formula  case  functional  remark  result
an isolated pair of neutral P and Ti atoms  lowest electronic state found, relative to the separate atoms  scalar-relativistic ωB97M-V  not checked against measurements  interaction potential at an internuclear distance of 0.15 Å 11370.0 eV; interaction potential at an internuclear distance of 0.2 Å 6513.4 eV; interaction potential at an internuclear distance of 0.25 Å 4148.6 eV; interaction potential at an internuclear distance of 0.3 Å 2822.5 eV; interaction potential at an internuclear distance of 0.35 Å 1926.7 eV; interaction potential at an internuclear distance of 0.4 Å 1353.7 eV
pair of neutral Ni and Tc atoms in vacuum  lowest electronic state found, relative to the separate atoms  scalar-relativistic CCSD(T)  not checked against measurements; less sure, as one determinant describes the pair poorly  interaction potential at an internuclear distance of 0.8 Å 308.4 eV; interaction potential at an internuclear distance of 0.9 Å 181.6 eV; interaction potential at an internuclear distance of 1 Å 109.1 eV; interaction potential at an internuclear distance of 1.1 Å 65.74 eV; interaction potential at an internuclear distance of 1.2 Å 39.43 eV; interaction potential at an internuclear distance of 1.3 Å 23.47 eV
pair of neutral Li and I atoms in vacuum  lowest electronic state found, relative to the separate atoms  scalar-relativistic CCSD(T)  not checked against measurements  interaction potential at an internuclear distance of 0.1 Å 10568.1 eV; interaction potential at an internuclear distance of 0.15 Å 5347.8 eV; interaction potential at an internuclear distance of 0.2 Å 3179.7 eV; interaction potential at an internuclear distance of 0.25 Å 2022.6 eV; interaction potential at an internuclear distance of 0.3 Å 1342.2 eV; interaction potential at an internuclear distance of 0.35 Å 929.9 eV
pair of neutral F and W atoms in vacuum  lowest electronic state found, relative to the separate atoms  scalar-relativistic r2SCAN  not checked against measurements  interaction potential at an internuclear distance of 0.5 Å 967.1 eV; interaction potential at an internuclear distance of 0.6 Å 523.5 eV; interaction potential at an internuclear distance of 0.7 Å 289.1 eV
pair of neutral Cl and V atoms in vacuum  lowest electronic state found, relative to the separate atoms  scalar-relativistic MP2  not checked against measurements  interaction potential at an internuclear distance of 0.6 Å 493.4 eV; interaction potential at an internuclear distance of 0.7 Å 303.3 eV; interaction potential at an internuclear distance of 0.8 Å 181.3 eV; interaction potential at an internuclear distance of 0.9 Å 107.9 eV; interaction potential at an internuclear distance of 1 Å 67.58 eV; interaction potential at an internuclear distance of 1.1 Å 44.88 eV
pair of neutral Li and Sr atoms in vacuum  lowest electronic state found, relative to the separate atoms  scalar-relativistic r2SCAN  not checked against measurements  interaction potential at an internuclear distance of 0.1 Å 7940.0 eV; interaction potential at an internuclear distance of 0.125 Å 5503.9 eV; interaction potential at an internuclear distance of 0.15 Å 3984.7 eV; interaction potential at an internuclear distance of 0.2 Å 2298.7 eV; interaction potential at an internuclear distance of 0.25 Å 1471.1 eV; interaction potential at an internuclear distance of 0.3 Å 1016.5 eV
pair of neutral Zr and Cd atoms in vacuum  lowest electronic state found, relative to the separate atoms  scalar-relativistic CCSD(T)  not checked against measurements  interaction potential at an internuclear distance of 2.8 Å 0.057 eV
an isolated pair of neutral Hf and Os atoms  lowest electronic state found, relative to the separate atoms  scalar-relativistic PBE0  not checked against measurements; lacks spin-orbit coupling, which matters here  interaction potential at an internuclear distance of 1.8 Å -2.407 eV; interaction potential at an internuclear distance of 2 Å -4.490 eV